Computed values

Q: What does PBEsol ΔSCF on r2SCAN+rVV10 geometries give for a Si atom (in Cl2Si; bonded to 2 Cl, and to 3 Ru of the surface) of reacted Si2Cl6 (split into ClSi (on Ru), 3 × Cl (on Ru) and Cl2Si (on Ru)) on Ru(0001) (clean surface) (coverage 0.99 per nm²) (remark: not checked against measurements; other products may be lower)?
A: The core-level Si 2p3/2 binding-energy shift (relative to Si bonded to 3 Cl and Si in gaseous Si2Cl6, after adding the adsorbate-free surface's work function) is -3.23 eV.